DFT results

## bare Ta(110) slab, surface Ta atom (bonded to 10 Ta, and to Cl of the adsorbate; level with the adsorbate-free surface's top heavy atom; one of 4 alike) beside reacted SiH2Cl2 (split into SiH (on Ta), H (on Ta) and 2 × Cl (on Ta)), adsorbed at a surface density of 0.81 × 10¹⁴ per cm²
PBEsol ΔSCF on r2SCAN+rVV10 geometries results
remark: its lab check passed, but had no case like this; other products may be lower
core-level Ta 4f7/2 binding energy (from the Fermi level, calibrated to one measured line): 22.00 eV
core-level Ta 4f7/2 binding-energy shift (relative to the substrate's own line): 0.44 eV

## clean c-TaN(100) with a distorted structure, surface Ta atom (bonded to 5 N, and to 2 F and W of the adsorbate; level with the adsorbate-free surface's top heavy atom) beside intact adsorbed WF6, adsorbed at a surface density of 0.65 × 10¹⁴ per cm²
PBEsol ΔSCF on r2SCAN+rVV10 geometries results
remark: its lab check passed, but had no case like this; the thin slab distorts; the surface is metastable, as it has a lower form; a lower magnetic state wasn't used; the slab is probably too thin, so it may be 0.4 eV off; its calibration, in a metal, may not carry over; a bond of the surface opens
core-level Ta 4f7/2 binding energy (from the Fermi level, calibrated to one measured line): 23.89 eV

## bare Pt(111) slab, Ta atom (in Cl4Ta; bonded to 4 Cl, and to 3 Pt of the surface) of the adsorbed product of the step TaCl5 → TaCl4* + Cl*, adsorbed at a surface density of 0.94 × 10¹⁴ per cm²
r2SCAN ΔSCF on r2SCAN+rVV10 geometries results
remark: its lab check passed, but had no case like this; the program warned about the relaxation's electronic state; its calibration, in a metal, may not carry over; the product may have lower forms; less sure for a transition metal in a compound
core-level Ta 4f7/2 binding energy (from the Fermi level, calibrated to one measured line): 24.76 eV

## hydroxylated monoclinic HfO2(-111) surface (2.3 terminal OH/nm², 2.3 bridging OH/nm²), Ta atom (in C8H24N4Ta; bonded to 4 N, and to 2 O of the surface) of the adsorbed product of the step O-H* + Ta(NMe2)5 → O-Ta(NMe2)4* + HNMe2, adsorbed at a surface density of 0.76 × 10¹⁴ per cm²
PBEsol ΔSCF on r2SCAN+rVV10 geometries results
remark: its lab check passed, but had no case like this; its calibration, in a metal, may not carry over; the product may have lower forms; less sure for a transition metal in a compound
core-level Ta 4f7/2 binding energy (from the vacuum level of the adsorbate-free surface, calibrated to one measured line): 29.61 eV